compound & symmetry & system & method & work function [eV] \\
\hline
Y$_3$PtZn$_3$Si$_2$ (10$\bar{1}$0) & P$\bar{6}$2m & 11.7 Å film & HSE06 hybrid DFT & 2.99 \\